With ωB97X-D3(BJ), we obtain for the gas-phase ligand transfer Ta(N(CH3)2)5 + SiH2Cl2 -> Ta(N(CH3)2)4Cl + SiH2ClN(CH3)2 a r_Ta–Cl (new bond in product 1) of 2.46 Å, a Ta–Cl Mayer bond order in the first product (new bond) of 0.92, a charge on Ta in the first product from Hirshfeld population analysis of 0.70 e, a newly formed Si–N bond distance in product 2 of 1.70 Å, a Mayer bond order (MBO) of the newly formed Si–N bond in the second product of 1.21 and a net charge on Si in the second product from Hirshfeld population analysis of 0.36 e.